{"compound": "the aqueous equilibrium [CeCl(H2O)7]³⁺ + Cl⁻ ⇌ [CeCl2(H2O)6]²⁺ + H2O", "method": "r²SCAN-D4/SMD//B3LYP-D4 with 12 explicit outer waters", "remark": "the same calculation in ωB97M-V/SMD missed its lab check; the method's mean absolute error on like measurements is 1.9 log units", "log10 of the binding constant at 25 °C": -0.4}
{"compound": "the gas-phase protolysis WH2Cp2 + HCl → WH2CpCl + CpH", "method": "transition-state theory with Eckart tunneling on ωB97M-V//ωB97X-D3(BJ)", "remark": "this method missed its lab check on rates; a far lower saddle may exist", "log10 of the reaction probability per collision (100 °C, high-pressure limit)": -19.8, "log10 of the reaction probability per collision (200 °C, high-pressure limit)": -16.4, "log10 of the reaction probability per collision (300 °C, high-pressure limit)": -14.2, "log10 of the reaction probability per collision (400 °C, high-pressure limit)": -12.7}
{"compound": "HfCl4 on a fluorinated bixbyite In2O3(111) slab with 3.4 F in bridging sites per nm²", "system": "adsorbed without dissociation, 0.56/nm²", "method": "r²SCAN+rVV10", "remark": "a bond of the surface opens", "net Bader charge on the adsorbate [e]": 0.03, "vacuum level shift on adsorption [eV]": 0.64}
{"compound": "interstitial O in non-crystalline In-Ga oxide of metal ratio In:Ga = 1:1", "system": "at a site where it rests at charge 0 as a peroxide ion, with O bonded to Ga at 1.92 Å, Ga at 2.08 Å, In at 2.56 Å, and O bonded to Ga at 2.07 Å, In at 2.12 Å, Fermi level at the conduction band minimum, against ½O2", "method": "HSE06", "remark": "a learned potential made the glass; not checked against measurements, and a related check on crystals missed; one site in one model", "formation energy (charge 0) [eV]": 1.20, "formation energy (charge -2) [eV]": -0.22}
{"compound": "Si(100)-(2×1) with two H atoms per dimer, one at each end", "system": "Sn atom (in C6H18N3Sn; bonded to 3 N, and to Si of the surface) of the adsorbed product of the step Si-H* + Sn(NMe2)4 → Si-Sn(NMe2)3* + HNMe2, areal coverage of 0.85 per square nanometer", "method": "r²SCAN ΔSCF on r²SCAN+rVV10 geometries", "remark": "not checked against measurements; the product may have lower forms", "core-level Sn 3d5/2 binding-energy shift (relative to Sn bonded to 4 N in gaseous Sn(NMe2)4) [eV]": -1.29, "initial-state part of the Sn 3d5/2 shift (relative to Sn bonded to 4 N in gaseous Sn(NMe2)4) [eV]": 0.29, "final-state (screening) part of the Sn 3d5/2 shift (relative to Sn bonded to 4 N in gaseous Sn(NMe2)4) [eV]": -1.58}
{"compound": "an isolated pair of neutral Ar and Zn atoms", "system": "lowest electronic state found, head-on collision, by centre-of-mass energy", "method": "scalar-relativistic MP2", "remark": "not checked against measurements", "distance of closest approach (at 1000 eV) [Å]": 0.508, "distance of closest approach (at 3000 eV) [Å]": 0.337}
{"compound": "bare (110)-oriented tungsten surface", "system": "Cl atom (in Cl3Mo; bonded to Mo, and to 2 W of the surface) of the adsorbed product of the step MoCl4* → MoCl3* + Cl* (earlier: MoCl5 dissociates at its bond to Cl), areal coverage of 0.88 per square nanometer", "method": "RPBE ΔSCF on r²SCAN+rVV10 geometries", "remark": "its lab check passed, but had no case like this; the product may have lower forms", "core-level Cl 2p3/2 binding energy (from the Fermi level, calibrated to one measured line) [eV]": 198.89}
{"compound": "(110) superlattice composed of the perovskites SrTiO3 and BaZrO3", "system": "1 and 1 cation planes in turn, stress-free, space group Fmm2", "method": "DD-PBE0 on r²SCAN+rVV10 geometries", "remark": "not checked against measurements", "theoretical band gap [eV]": 4.24}